YSeH (#187), ε_biax = +1.5% in the (0001) plane by DFT (LDA) -> harmonic mean of the directional hole effective masses 0.190 m_e
B₄PN₃ (#215) by DFT-PBEsol -> harmonic mean of the directional hole effective masses 0.412 m_e, Hill shear modulus 267.4 GPa, polycrystalline Young's modulus (Hill) 613.5 GPa, single-crystal elastic constant C11 578.1 GPa, single-crystal elastic constant C12 145.5 GPa